Calculated properties

DFT-HSE06 run on SnPb5SiC (I-4) (remark: doubtful: the cell and its end members may not have kept one structure) finished: mixing energy relative to SnPb5Si2 and SnPb5C2 in the I-4 structure = 10.23 meV/atom